First-principles data

formula, space group, functional, result
C12H14O4S, "P21, no. 4", r2SCAN+rVV10, mean Bader basin volume (C) 9.7 Å³; mean Bader basin volume (H) 6.3 Å³; mean Bader basin volume (O) 17.3 Å³; mean Bader basin volume (S) 7.1 Å³
Y2MgPt4Ge3, "P-4m2, no. 115", r²SCAN, mean Bader basin volume (Y) 15.5 Å³; mean Bader basin volume (Mg) 5.5 Å³; mean Bader basin volume (Pt) 24.7 Å³; mean Bader basin volume (Ge) 16.6 Å³
Zr2Pd3Au4, "C2/m, no. 12", r²SCAN, mean Bader basin volume (Zr) 12.7 Å³; mean Bader basin volume (Pd) 17.1 Å³; mean Bader basin volume (Au) 19.4 Å³
C6H2CdN2O4, "P21/c, no. 14", r2SCAN+rVV10, mean Bader basin volume (Cd) 15.2 Å³; mean Bader basin volume (C) 7.2 Å³; mean Bader basin volume (O) 15.3 Å³; mean Bader basin volume (N) 14.9 Å³; mean Bader basin volume (H) 5.3 Å³
Mg5Pd3Ag, "P63/mcm, no. 193", r²SCAN, mean Bader basin volume (Mg) 6.1 Å³; mean Bader basin volume (Pd) 33.3 Å³; mean Bader basin volume (Ag) 23.1 Å³
Ta2Te3S, "P-1, no. 2", r2SCAN+rVV10, mean Bader basin volume (Ta) 14.9 Å³; mean Bader basin volume (Te) 32.8 Å³; mean Bader basin volume (S) 24.4 Å³
RbTa2Se4, "C2/m, no. 12", r2SCAN+rVV10, mean Bader basin volume (Rb) 28.2 Å³; mean Bader basin volume (Ta) 14.1 Å³; mean Bader basin volume (Se) 30.5 Å³
Ag6TeF12, "R-3, no. 148", r²SCAN, mean Bader basin volume (Ag) 18.6 Å³; mean Bader basin volume (Te) 12.7 Å³; mean Bader basin volume (F) 14.2 Å³